Computed values

SnTh₃O₈ (No. 29), (140) surface plane
functional: r²SCAN
E_surf: 1.37 J/m²

PdTl₂As₄Se₈ (No. 8), (110) surface plane
functional: r²SCAN+rVV10
E_surf: 0.20 J/m²